Simulation summary

At the PBEsol level, Al₃BP₃Sb [P3m1, trigonal] shows a mean atomic volume of 19.9 Å³/atom. According to PBEsol, CaLuNO [Pmma] has a mean atomic volume of 15.8 Å³/atom. At the r2SCAN level, Sc₃LaS₄ [Pm3̄m, cubic] shows a mean atomic volume of 20.2 Å³/atom. At the BLYP level, Zn2SnSiN4 [I-4] shows a mean atomic volume of 12.7 Å³/atom.